formula, space group, system, theory, ΔHf [eV per atom], experiment
CaY6ZrON7, #123, -, r2SCAN+rVV10, -2.17, -
Sr9Cu6Hf7O20S6, #10, -, r2SCAN+U, -2.86, -
Hg3ZnSe4, #121, -, HSEsol, -0.45, -
K4(HNO3)3(NO3)4, #1, -, r2SCAN+rVV10, -0.83, -
Mo3GaB3, Cmcm, -, r2SCAN, -0.42, -
AuCu3-type ScGa3, -, -, r2SCAN, -0.51, -
Sr2GaSbO6, I4/m, -, r2SCAN+rVV10, -2.55, -
Cu2HgSiTe4, Pnma, -, r2SCAN+rVV10, -0.10, -
AcFe9Si4, P63/mmc, -, r2SCAN, -0.27, -
CsSi3BP4, #12, -, vdW-DF-cx, -0.31, -
ScRe3N6, #193, -, r2SCAN, -0.64, -
calcium metasilicate-walstromite, -, -, r2SCAN, -3.26, "formation enthalpy = -1628.4 kJ/mol (α (cyclowollastonite), 298.15 K)"
Pt2Ga3, #164, ISPIN = 1, r2SCAN, -0.64, -
Lu3Y3MoAs2, P-62m, -, PBEsol, -0.68, -
V7S13, #2, -, r2SCAN+rVV10, -1.08, -
NaLi5MgTe4, C2/c, -, optB86b-vdW, -0.99, -